Simulation summary

According to r²SCAN, Co7Pt (Fm-3m) has a highest magnetic moment on any atom of 2.04 Bohr magnetons, a spontaneous magnetization of 1.74 T, an absolute value of the spin polarization at E_F of 68 % and a min(E_non-FM) − E_FM of 136 meV per magnetic atom.
According to r²SCAN, Cs2TlIBr2 (P-3m1) has a volume per atom of 47.4 Å³/atom.